Simulation summary

DFT (PBEsol) run on tantalum iridium silicide TaIrSi [No. 62], neutral silicon vacancy, 24-site supercell finished: DOS within ~0.4 eV of E_F = 0.503 states/eV per atom
r²SCAN+rVV10 run on SrMg2InGe [I4mm] finished: DOS within ~0.4 eV of E_F = 0.251 states/eV per atom
WC run on bcc iron finished: DOS within ~0.4 eV of E_F = 0.944 states/eV per atom, spin polarisation near the Fermi level = 36.10 %, maximum local spin moment = 2.119 μ_B [experiment: ordered moment = 2.2 μB (bcc, for Fe, 0 K, neutron diffraction)]
rev-vdW-DF2 run on HfZr3NbN5 [I4mm], Se substituting for N (next to 4 Hf, 1 Nb and 1 Zr), 1 in 25 finished: DOS within ~0.4 eV of E_F = 0.344 states/eV per atom
DFT (r2SCAN) run on intermetallic La5Pd2Au [No. 140], neutral lanthanum vacancy (14-fold site), 32-site supercell finished: DOS within ~0.4 eV of E_F = 1.112 states/eV per atom
BEEF-vdW run on Ca2Sr8B6PN11 [No. 99] finished: DOS within ~0.4 eV of E_F = 0.292 states/eV per atom
DFT (PBEsol) run on intermetallic La3Ga [No. 194] finished: DOS within ~0.4 eV of E_F = 1.092 states/eV per atom
r²SCAN+SOC run on hafnium oxide Hf4O [No. 221], neutral oxygen self-interstitial, 40-site supercell finished: DOS within ~0.4 eV of E_F = 0.615 states/eV per atom
hybrid DFT (HSE06) run on intermetallic CaMgY2Au4 [No. 166], calcium-site zirconium, 1 out of 4 finished: DOS within ~0.4 eV of E_F = 0.437 states/eV per atom
MS1 run on titanium gallium nitride Ti2GaN [No. 194] finished: DOS within ~0.4 eV of E_F = 0.400 states/eV per atom
DFT (r2SCAN) run on intermetallic FeCoPtNi5 [No. 123], platinum-site zinc, 1 out of 4 finished: DOS within ~0.4 eV of E_F = 0.800 states/eV per atom, spin polarisation near the Fermi level = -63.80 %, net spin magnetisation per cell = 34.68 μ_B, maximum local spin moment = 3.175 μ_B
AM05 run on Pt2Ge [P31m], Bi substituting for Ge (site 1 of 2), 1 in 18 finished: DOS within ~0.4 eV of E_F = 0.205 states/eV per atom
DFT (r2SCAN) run on intermetallic LaAg3Zn2 [No. 191], neutral lanthanum vacancy, 36-site supercell finished: DOS within ~0.4 eV of E_F = 0.510 states/eV per atom
DFT-LDA run on Sn2CGe [Pmc21] finished: DOS within ~0.4 eV of E_F = 0.117 states/eV per atom
DFT (PBEsol) run on magnesium titanium carbide MgTi3C [No. 221], magnesium-site copper, 1 out of 7 finished: DOS within ~0.4 eV of E_F = 0.667 states/eV per atom
hybrid DFT (HSE06) run on strontium hafnium zirconium nitride SrHfZr2N4 [No. 160] finished: DOS within ~0.4 eV of E_F = 0.199 states/eV per atom